First-principles data

With LDA, we obtain for the (010) surface of Pb₃SnSe₂Te₂ [Cm, monoclinic] (11.0 Å film) (remark: doubtful: it includes the strain energy of another functional's geometry) a surface energy of 0.47 J/m².

With r²SCAN, we obtain for a neutral Cu vacancy in BaCu [R-3m] (28-atom cell, Ba-rich) a defect formation energy of 0.31 eV.

With r²SCAN, we obtain for the Nᵢ× defect in TiTaAl₄ [I4̄m2, tetragonal] (24-atom cell) a density of states within about 0.4 eV of the Fermi level of 0.476 states/eV per atom.

Calculations on the (111) surface of RuIr₃ [Pm3̄m, cubic] (6.6 Å film) with r²SCAN+SOC yield a density of states within about 0.2 eV of the Fermi level of 1.229 states/eV per atom.

Calculations on Ta₄Nb₂Si₂C₇P [Pm, monoclinic] (close pair) with PET-MAD-S 1.6 (machine-learned potential) (remark: doubtful: the cells may differ in a second way, such as a distortion that only some of them made, so their differences needn't come from the stated change) yield an interaction energy of the pair (negative for attraction) of -3.166 eV.

With PBEsol+D3(BJ), we obtain for the Te_S defect (site 1 of 3) in enargite-type copper thiophosphate (1 in 16) a calculated widest gap near the Fermi level of 0.939 eV and a calculated gap between filled and empty levels of 0.939 eV.

Calculations on the (11-20) surface of TlNiGaF6 [P312] (5.2 Å film) with PBEsol yield an electron affinity of 4.56 eV.

Calculations on the Ag_V defect in 1T-vanadium disulfide (1 in 9) with r²SCAN+D3(BJ) yield a lattice constant a of 3.301 Å, a lattice constant c of 5.574 Å, a mean distance from the doped site to its 6 nearest neighbours of 2.470 Å and a change in volume per atom of 1.089 %.

Calculations on the Oᵢ× defect in Y₃Zn₁₁ [C2/m, monoclinic] (28-atom cell) with HSE06 yield a density of states within about 0.4 eV of the Fermi level of 0.313 states/eV per atom.

With r²SCAN+D3(BJ), we obtain for Pd2Se3S [P-3m1] a density of 6.944 g/cm³, a mean distance to the nearest neighbour of 2.459 Å, a lattice constant a of 7.395 Å, a lattice constant c of 4.866 Å, a mean distance from Se to its 3 nearest neighbours of 2.521 Å and a mean distance from S to its 3 nearest neighbours of 2.399 Å.

Calculations on Au₃Sn₂Bi₂ [C2/m, monoclinic] with HSE06 (remark: doubtful: it includes the strain energy of another functional's geometry) yield an energy of formation of -0.06 eV per atom.

With PBEsol, we obtain for In substituting for Sc in Sc2ZrN2 [R-3m] (1 in 14) a substitution energy of 1.84 eV.